Calculated properties

formula & system & method & remark & result \\
\hline
TiN(111) + 1 ML O (next-layer N sites) + 1/3 ML H (on O) & reaction Ru(cymene)(chd) → C16H21Ru* + H* (by C-H scission; Ru(cymene)(chd) = (1,3-cyclohexadiene)(p-cymene)ruthenium), 0.93 nm² periodic slab model & optB88-vdW//r²SCAN+rVV10 & not checked against measurements & reaction energy (from the separated reactants to the adsorbed products) 0.46 eV \\
bare amorphous Al2O3 & reaction [C6H6N]* + HfCl4 → Cl* + [C6H6N]HfCl3 at a full inhibitor layer of aniline (bound by aniline → C6H6N* + H*; 2.7 per nm²), 1.11 nm² cell & optB88-vdW//r²SCAN+rVV10 & not checked against measurements; one patch of a glass that a learned potential made & reaction energy (from the separated reactants to the separated products) 0.41 eV \\
amorphous HfO$_2$ surface bearing 6.7 OH groups per nm² & reaction O-H* + HfCl4 → O-HfCl3* + HCl at a full inhibitor layer of 1,2-ethanedithiol (bound by ethanedithiol + OH* → C2H5S2* + H2O; 3.3 per nm²), less one molecule per cell,, 1.19 nm² periodic slab model & rev-vdW-DF2//r²SCAN+rVV10 & not checked against measurements; one patch of a glass that a learned potential made & reaction energy (from the separated reactants to the separated products) -0.47 eV \\
clean (110) facet of W & reaction MoCp2H2 → MoH(C5H5)2* + H* (MoCp2H2 = bis(cyclopentadienyl)dihydridomolybdenum) at a full inhibitor layer of aniline (bound by aniline → C6H6N* + ½ H2; 2.7 per nm²), 1.48 nm² periodic slab model & rev-vdW-DF2//r²SCAN+rVV10 & not checked against measurements; a spectator ligand has slipped on or left its metal; other bonds change too; the inhibitors move aside, over an unknown barrier & reaction energy (from the separated reactants to the adsorbed products) 0.48 eV \\
model native oxide of Mo (amorphous MoO$_3$, 4.1 OH per nm²) bearing O-MoOF$_3$* from O-H* + MoOF$_4$ → O-MoOF$_3$* + HF & reaction MoOF3* + H2 → MoHOF2* + HF, 1.46 nm² periodic slab model & HSE06-D3(BJ)//r²SCAN+rVV10 & not checked against measurements; one patch of a glass that a learned potential made; the precursor's own reaction is doubtful & reaction energy (from the separated reactants to the separated products) 0.76 eV \\
bare Cu(111) & reaction [C4H9S]* + TiI4 → I* + [C4H9S]TiI3 at a full inhibitor layer of butanethiol (bound by BuSH → C4H9S* + ½ H2; 6.1 per nm²), 1.48 nm² cell & r²SCAN+rVV10 & not checked against measurements & reaction energy (from the separated reactants to the adsorbed products) -0.33 eV \\
Ru(0001), with a full layer of H in fcc hollows & reaction MoOCl4 → MoOCl3* + Cl*, 1.01 nm² cell & optB88-vdW//r²SCAN+rVV10 & not checked against measurements & reaction energy (from the separated reactants to the adsorbed products) -0.23 eV \\
amorphous WO$_3$ surface bearing 4.1 OH groups per square nanometer, a model of the native oxide on W metal & reaction O-H* + MoO2Cl2 → O-MoO2Cl* + HCl at a full inhibitor layer of trimethoxy(propyl)silane (bound by Si(nPr)(OMe)3 + H* → SiC5H13O2* + CH4O; 2.0 per nm²), 1.46 nm² periodic slab model & ωB97M-V//r²SCAN+rVV10 & not checked against measurements; a product has no bond to the surface, and might desorb; a surface atom is drawn up, over an unknown barrier; one patch of a glass that a learned potential made & reaction energy (from the separated reactants to the adsorbed products) 0.03 eV \\
2×1-reconstructed Si(100) with both atoms of each dimer terminated by one H apiece & reaction Si-H* + Mo(NtBu)2(NMe2)2 → Si-Mo(NtBu)2(NMe2)* + HNMe2 (Mo(NtBu)2(NMe2)2 = bis(tert-butylimido)bis(dimethylamido)molybdenum), 2.36 nm² periodic slab model & ωB97M-V//r²SCAN+rVV10 & not checked against measurements & reaction energy (from the separated reactants to the separated products) -0.63 eV \\
bare Mo(110) & reaction C3H9Si* → CH3* + C2H6Si* at a full inhibitor layer of chlorotrimethylsilane (bound by SiMe3Cl → SiC3H9* + Cl*; 2.0 per nm²), 1.54 nm² cell & rev-vdW-DF2//r²SCAN+rVV10 & r2SCAN+rVV10 missed its lab check on layers' densities and losses; the products may lie far above their lowest places & reaction energy (to the adsorbed products) 0.06 eV \\
amorphous SiO$_2$ surface bearing 4.1 OH groups per nm² & reaction O-H* + LaCp3 → O-La(C5H5)2* + CpH (LaCp3 = tris(cyclopentadienyl)lanthanum) at a full inhibitor layer of (dimethylamino)trimethylsilane (bound by SiMe3(NMe2) + H* → SiC3H9* + C2H7N; 2.8 per nm²), 1.45 nm² periodic slab model & ωB97M-V//r²SCAN+rVV10 & not checked against measurements; one patch of a glass that a learned potential made; the slab has a lower form & reaction energy (from the separated reactants to the separated products) 0.42 eV \\
unpassivated (111)-oriented CoSi$_2$ with a terminal Si-Co-Si trilayer & reaction HfCl4 → HfCl3* + Cl* at a full inhibitor layer of butanethiol (bound by BuSH → C4H9S* + H*; 3.6 per nm²), 1.10 nm² periodic slab model & rev-vdW-DF2//r²SCAN+rVV10 & not checked against measurements & reaction energy (from the separated reactants to the adsorbed products) 0.17 eV \\
hydroxylated hexagonal La2O3(0001), with 10.0 OH per nm² & reaction HfCl4 → HfCl3* + Cl* at a full inhibitor layer of aniline (bound by aniline + OH* → C6H6N* + H2O; 3.3 per nm²), 1.20 nm² cell & rev-vdW-DF2//r²SCAN+rVV10 & not checked against measurements; a surface atom is drawn up, over an unknown barrier; other bonds change too; the slab has a lower form; the surface has many forms, and lower ones may exist & reaction energy (from the separated reactants to the adsorbed products) -1.02 eV \\
bare Si0.5Ge0.5(100), with buckled dimers (p(2×2)) & reaction Si3H8 → SiH2(SiH3)* + SiH3*, 1.22 nm² cell & r²SCAN+rVV10 & not checked against measurements; one random arrangement of the alloy & reaction energy (from the separated reactants to the adsorbed products) -2.46 eV \\
a-Si$_3$N$_4$ surface bearing 4.3 NH$_2$ groups and 4.3 NH groups per nm² & reaction N-H* + Mn(EtCp)2 → N-Mn(EtCp)* + EtCpH (Mn(EtCp)2 = bis(ethylcyclopentadienyl)manganese), 1.16 nm² periodic slab model & r²SCAN+rVV10 & not checked against measurements; its edge-sharing tetrahedra may be unusually reactive; one patch of a glass that a learned potential made; the gas's spin state is unsure; the slab has a lower form & reaction energy (from the separated reactants to the adsorbed products) -1.16 eV; reaction energy (from the separated reactants to the separated products) -0.36 eV \\
native-oxide model for ruthenium consisting of a disordered RuO$_2$ layer on Ru(0001) with 3.8 OH per square nanometre & reaction hexyne → C6H10* (in which the surface's O-H bond parts; hexyne = 3-hexyne), 1.57 nm² periodic slab model & RPBE//r²SCAN+rVV10 & not checked against measurements; its electronic state is in doubt; one patch of a glass that a learned potential made & reaction energy (from the separated reactants to the adsorbed products) -1.85 eV \\
amorphous Si2N2O with 1.7 NH2, 3.4 OH and 3.4 NH per nm² & reaction O-H* + Hf(MeCp)2Me(OMe) → O-Hf(MeCp)2(OMe)* + CH4 (Hf(MeCp)2Me(OMe) = methoxo(methyl)bis(methylcyclopentadienyl)hafnium), 1.18 nm² cell & ωB97M-V//r²SCAN+rVV10 & not checked against measurements; its edge-sharing tetrahedra may be unusually reactive; one patch of a glass that a learned potential made; the slab has a lower form & reaction energy (from the separated reactants to the adsorbed products) -2.54 eV; reaction energy (from the separated reactants to the separated products) -2.32 eV; reaction energy (from the separated reactants to the separated products, with the surface annealed) -2.51 eV; desorption energy of the gaseous product 0.22 eV \\
a-Ta$_2$O$_5$ (4.7 OH/nm²) bearing O-MoOF$_3$* from O-H* + MoOF$_4$ → O-MoOF$_3$* + HF & reaction MoOF3* + H2 → MoHOF2* + HF, 1.27 nm² periodic slab model & rev-vdW-DF2//r²SCAN+rVV10 & not checked against measurements; one patch of a glass that a learned potential made; the precursor's own reaction is doubtful; the slab has a lower form & reaction energy (from the separated reactants to the adsorbed products) 1.12 eV; reaction energy (from the separated reactants to the separated products) 1.45 eV; desorption energy of the gaseous product 0.34 eV \\
hydroxylated m-ZrO$_2$($\bar{1}$11), bridging OH coverage 4.5 nm⁻² & reaction Ru(C6H6)(chd) → Ru(C6H6)* + chd (Ru(C6H6)(chd) = (benzene)(1,3-cyclohexadiene)ruthenium), 1.33 nm² periodic slab model & optB88-vdW//r²SCAN+rVV10 & not checked against measurements & reaction energy (from the separated reactants to the adsorbed products) 0.36 eV; reaction energy (from the separated reactants to the separated products) 1.06 eV; reaction energy (from the separated reactants to the separated products, with the surface annealed) 0.90 eV; desorption energy of the gaseous product 0.71 eV \\
bare Ir(111) & reaction Ru(tmm)(CO)3 → Ru(tmm)(CO)2* + CO* (Ru(tmm)(CO)3 = tricarbonyl(trimethylenemethane)ruthenium) at a full inhibitor layer of (dimethylamino)trimethylsilane (bound by SiMe3(NMe2) → SiC5H14N* + ½ H2; 1.9 per nm²), 1.59 nm² cell & optB88-vdW//r²SCAN+rVV10 & not checked against measurements; the inhibitors move aside, over an unknown barrier & reaction energy (from the separated reactants to the adsorbed products) -0.84 eV \\